Calculated properties

formula	case	theory	remark	O K-edge absorption intensity at the top of peak 1 of 2 (as a cross section) [Mb]	cross section at the 2nd of 2 maxima in the O K-edge NEXAFS [Mb]
underdense amorphous InGaZnO₄ of density 4.75 g/cm³	O atom (of a hydroxyl; neighbours In at 2.13 Å (which has 5 O), In at 2.14 Å (6 O); H at 0.965 Å; 0.96 Å from the defect) at interstitial H (charge +1; as a hydroxyl; nearest metals In at 2.6 Å, In at 2.7 Å, Zn at 3.0 Å, Zn at 3.6 Å and Zn at 3.8 Å), 1 eV smearing, energy calibration from the experimental ZnO peak position	LAK with a full core hole on r²SCAN geometries	not checked against measurements; a learned potential made the glass	1.75	0.73